DFT results

Calculations on the (001) surface of Cs2Po5 (C2/m) (15.9 Å film) with r2SCAN yield an ionization potential of 3.29 eV.
Calculations on KNa2Pb2Cl8 (P-1) with r2SCAN yield a volume of 30.4 Å³/atom.